Si dangling bond (backed by two Si and one Ge) with added H near the interface of HfO2/SiO2 on Si0.5Ge0.5(001) strained to Si, 0.6 Å into Si₀.₅Ge₀.₅ from interface 4, the lower-side (001) Si₀.₅Ge₀.₅–SiO₂ interface
functional: r2SCAN meta-GGA
remark: one site in one model; a lower structure may be missing; includes a wider rearrangement of the stack; the same calculation in HSE06 missed its lab check
binding energy (positive if bound) relative to interstitial H 6.7 Å into the Si0.5Ge0.5 (Fermi level at the VBM of Si0.5Ge0.5): 2.37 eV